[vdW-DF] Ti₂ZrHf₂O₁₀ (R3m, no. 160): hole effective mass m_h* harmonically averaged over directions = 0.776 m0
[DFT-r2SCAN] MoCrO6 (Amm2): hole effective mass m_h* harmonically averaged over directions = 1.528 m0